DFT results

r2SCAN meta-GGA gives LiCuPaS₃ (P2₁/m) a mean atomic volume of 19.0 Å3/atom.
HSE06 hybrid DFT gives Ba₃SeO₆ (R3̄) a theoretical E_gap of 4.67 eV.
r2SCAN meta-GGA predicts that Sc5PS5 (C2/m) (remark: metallic, and in good metals electrons carry most of the heat) has a bulk-to-shear modulus ratio of 1.45, a longitudinal wave velocity of 7.25 km/s, a transverse sound velocity of 4.35 km/s, an average sound speed v_avg of 4.81 km/s, a TD of 533 K and an amorphous limit of the lattice thermal conductivity of 1.2 W/(m K).
r2SCAN meta-GGA gives BaNi2Zn (R-3m) a second-order elastic constant C11 of 149 GPa, a second-order elastic constant C12 of 61.1 GPa, a second-order elastic constant C13 of 24.5 GPa, a second-order elastic constant C33 of 99.1 GPa, a second-order elastic constant C44 of 10.4 GPa and a second-order elastic constant C14 of 0.7 GPa.
r2SCAN meta-GGA predicts that TaW (Cmme) has an optical reflectivity R at 450 nm of 52 %, an optical reflectivity R at 550 nm of 54 %, an optical reflectivity R at 633 nm of 57 % and an optical reflectivity R at 650 nm of 58 %.
r2SCAN meta-GGA gives TiW₃ (Fm3̄m) (remark: metallic, and in good metals electrons carry most of the heat) a κel at room temperature from the Wiedemann–Franz relation of 97 W/(m K), a bulk-to-shear modulus ratio of 2.94, a longitudinal wave velocity of 4.92 km/s, a transverse sound velocity of 2.38 km/s, an average sound speed v_avg of 2.68 km/s, a TD of 318 K and an amorphous limit of the lattice thermal conductivity of 0.86 W/(m K).
r2SCAN meta-GGA gives HfAg5 (C2/m) an optical reflectivity R at 450 nm of 44 %, an optical reflectivity R at 550 nm of 44 %, an optical reflectivity R at 633 nm of 50 % and an optical reflectivity R at 650 nm of 52 %.
r2SCAN+U+rVV10 predicts that Cs3Ti2Br9 (Cmc21) has a Cs 5p electron count per atom (filled states) of 6.0, a mean energy of the filled cesium 5p states measured from the valence band edge of -7.64 eV, a Ti 3d electron count per atom (filled states) of 2.5, a mean energy of the filled titanium 3d states measured from the valence band edge of -2.23 eV, a Br 4p electron count per atom (filled states) of 5.5 and a mean energy of the filled bromine 4p states measured from the valence band edge of -2.53 eV.
r2SCAN meta-GGA gives Mg₃InSn₄ (P4/mmm) an average Bader volume of Mg of 8.1 Å³, an average Bader volume of In of 27.1 Å³ and an average Bader volume of Sn of 35.9 Å³.
r2SCAN meta-GGA gives Mg₄IrPtGe₂ (P6̄m2) a Ge 4p electron count per atom (filled states) of 3.5 and a centroid of the occupied Ge 4p PDOS (EF = 0) of -3.83 eV.
r2SCAN meta-GGA predicts that Sc₃AgZn₂ (P4/mmm) has a hyperbolic spectral bandwidth Δ(ħω) of 0.00 eV and an average interband ε₂ between 800 and 2500 nm of 22.
r2SCAN meta-GGA predicts that Mg₄NiIn (C2/c) has an unscreened free-carrier plasma energy ħω_p of 4.69 eV, a lowest principal unscreened plasma frequency of 4.16 eV, a lowest bulk plasmon energy of 11.27 eV, a negative of the ratio of the real to the imaginary part of the permittivity at 633 nm of 0.67, a solar absorptance αs (opaque) of 26 % and a VLT (10 nm film) of 18 %.
r2SCAN meta-GGA predicts that Ag₁₄GaSn (Amm2) has a Sn 5s electron count per atom (filled states) of 1.6, a centroid of the occupied Sn 5s PDOS (EF = 0) of -7.53 eV, a Sn 5p electron count per atom (filled states) of 3.0 and a centroid of the occupied Sn 5p PDOS (EF = 0) of -3.74 eV.
r2SCAN meta-GGA predicts that LaRh₂Sn₂ (I4/mmm) has an interband ε2 at 0.5 eV of 50, an interband ε2 at 0.75 eV of 33, an interband ε2 at 1 eV of 26, an interband ε2 at 1.25 eV of 18, an interband ε2 at 1.5 eV of 17 and an interband ε2 at 2 eV of 15.
r2SCAN meta-GGA predicts that Sc₃Pd₂Au₃ (P6̄2m) has an average Bader volume of Sc of 10.6 Å³, an average Bader volume of Pd of 21.2 Å³ and an average Bader volume of Au of 24.2 Å³.
r2SCAN + spin-orbit coupling gives NaGa₂I₃ (I4/mmm) a bandgap (r2SCAN, SOC included) of 1.86 eV.